Computed values

Formula & System & Functional & Remark & Interatomic distance from Se averaged over its first nearest neighbors (1NN) [Å] & Se off-centering distance [Å] & Average nearest-neighbor distance of the replaced atom in the undoped crystal [Å] \\
\hline
AlP (F-43m) with Se replacing 3.12% of the P atoms (7.6×10²⁰ cm⁻³) & neutral impurities periodically arranged on sites of -43m symmetry, cell dimensions from r2SCAN for the undoped crystal & r2SCAN & not checked against measurements & 2.523 & 0.00 & 2.372 \\